{"compound": "Pb(OH)2 (lead hydroxide)", "space_group": "No. 33", "method": "DD-r²SCANH with spin-orbit coupling", "minimum direct energy gap less the fundamental gap with the dielectric-dependent hybrid DD-r²SCANH [eV]": 0.00}
{"compound": "Bi2CuO2I3", "space_group": "P4/nmm", "system": "gap: HSE06, wavelength: 589, thickness: 500", "method": "r²SCAN+rVV10 with independent particles and HSE06's gap, at long wavelengths", "static refractive index in the independent-particle approximation": 2.55, "zero-frequency birefringence at the independent-particle level": 0.148}
{"compound": "SrAg2SiS4", "space_group": "No. 121", "method": "HSE", "computed smallest direct gap [eV]": 2.40}
{"compound": "ScVSi", "space_group": "P-62m", "method": "r²SCAN", "bulk elastic modulus [GPa]": 123}
{"compound": "Rb3TaMn2As4", "space_group": "Cm", "method": "r²SCAN+rVV10", "computed smallest direct gap [eV]": 0.60}
{"compound": "NaInTe2", "space_group": "No. 140", "method": "r²SCAN", "ΔHf [eV per atom]": -0.7}
{"compound": "KFeBr3", "space_group": "Pnma", "method": "r²SCAN+rVV10", "theoretical density [g/cc]": 4.13, "energy relative to competing phases [meV per atom]": -24, "E_coh [eV per atom]": 3.30}
{"compound": "Sr2InOsO6", "space_group": "P21/c", "method": "r²SCAN", "ΔHf [eV per atom]": -2.2}
{"compound": "Lu2ReRu3Al2", "space_group": "No. 224", "method": "r²SCAN", "ΔHf [eV per atom]": -0.3}
{"compound": "CaPt2Cd", "space_group": "I4/mmm", "method": "r²SCAN", "net spin moment [Bohr magnetons per atom]": 0.0}
{"compound": "NaNi2Si2", "space_group": "I4/mmm", "method": "r²SCAN", "net spin moment [Bohr magnetons per atom]": 0.0}
{"compound": "cadmium metagermanate ilmenite", "space_group": "No. 148", "measured": "CdGeO3 (diopside type, C2/c): density 5.7 g/cm³ (direct density measurement)", "method": "r²SCAN", "theoretical density [g/cc]": 6.83, "energy relative to competing phases [meV per atom]": 12, "E_coh [eV per atom]": 4.33}
{"compound": "enargite-type copper selenophosphate", "method": "GGA-PBE", "ΔHf [eV per atom]": -0.1}
{"compound": "Cs5Y3Cr2S10", "space_group": "No. 164", "method": "r²SCAN+rVV10", "V/N [Å3/atom]": 26}
{"compound": "BaAl2S4 (barium thioaluminate)", "space_group": "No. 40", "measured": "BaAl2S4 (cubic, Pa-3): band gap 4.1 eV", "method": "HSE", "computed smallest direct gap [eV]": 4.78}
{"compound": "LiC6Br", "space_group": "No. 187", "method": "HSE", "computed smallest direct gap [eV]": 0.12}
{"compound": "antifluorite potassium oxide", "method": "HSE06, on r²SCAN's cells", "rate of change of the HSE06 band gap with pressure [meV per GPa]": 123.7}
{"compound": "K2VO3", "space_group": "No. 63", "method": "r²SCAN+U", "remark": "the magnetic order is undecided", "maximum atomic magnetic moment μ_max [Bohr magnetons]": 0.75, "Js [T]": 0.13, "min(E_non-FM) − EFM [meV per magnetic atom]": 0.0}
{"compound": "RbMn3CrO8", "space_group": "No. 160", "method": "r²SCAN+rVV10", "theoretical density [g/cc]": 3.74, "energy relative to competing phases [meV per atom]": 18, "E_coh [eV per atom]": 5.07}
{"compound": "Cs2PoI6", "space_group": "Fm-3m", "method": "HSE", "computed band gap Eg [eV]": 2.2}
{"compound": "Rb2Mn5O9", "space_group": "No. 164", "method": "r²SCAN+U", "V/N [Å3/atom]": 14}
{"compound": "L21 Ni2VGa", "method": "GGA-PBE", "G [GPa]": 35, "Young modulus [GPa]": 100}
{"compound": "LiMn2O4 (lithium manganese oxide)", "space_group": "No. 26", "measured": "LiMn2O4 (Fd-3m): density 4.32 g/cm³", "method": "r²SCAN+U", "theoretical density [g/cc]": 4.41, "energy relative to competing phases [meV per atom]": 38}
{"compound": "Lu2PtGe6", "space_group": "No. 12", "system": "no spin", "method": "r²SCAN", "theoretical density [g/cc]": 9.44, "E_coh [eV per atom]": 4.75, "Fermi-level density of states [per eV per atom]": 0.18}
{"compound": "CsRb2BiF6", "space_group": "No. 146", "method": "HSE", "computed smallest direct gap [eV]": 6.27}
{"compound": "Cs2Zr(PO4)2", "space_group": "P-3m1", "method": "r²SCAN", "net spin moment [Bohr magnetons per atom]": 0.0}
{"compound": "Na2WTcO6", "space_group": "P21/c", "method": "HSE", "Eg (HSE06) [eV]": 1.19}
{"compound": "Li2Mn3Te4", "space_group": "No. 164", "method": "r²SCAN+rVV10", "net spin moment [Bohr magnetons per atom]": 0.0}
{"compound": "La2Fe3O6(BO3)2", "space_group": "No. 148", "method": "r²SCAN", "ΔHf [eV per atom]": -2.4}
{"compound": "Cs2AgP", "space_group": "No. 63", "method": "r²SCAN", "V/N [Å3/atom]": 35}
{"compound": "Ba2(NO3)(OH)3", "space_group": "No. 189", "method": "GGA-PBE", "theoretical density [g/cc]": 3.91, "energy relative to competing phases [meV per atom]": -5, "E_coh [eV per atom]": 4.44}
{"compound": "CaMg3Zn2P4", "space_group": "No. 164", "method": "an optimally tuned hybrid with spin-orbit coupling", "computed band gap Eg [eV]": 2.0}